Task: estimate the r2SCAN+rVV10 result for H<sub>2</sub>S adsorbate on a clean CoSi<sub>2</sub>(111) substrate ending in a Si/Co/Si trilayer (molecular adsorption, coverage 0.91 nm⁻²) (remark: at best metastable, as a reacted form is lower in r2SCAN+rVV10).
Answer: closest bonding distance of adsorbate S to surface Co 2.24 Å and maximum adsorption-induced S–H bond length change 0.020 Å

Task: estimate the vdW-DF2 result for SO<sub>2</sub> adsorbed on the clean Co(0001) surface (molecular adsorption, coverage 1.19 nm⁻²).
Answer: closest bonding distance of adsorbate S to surface Co 2.23 Å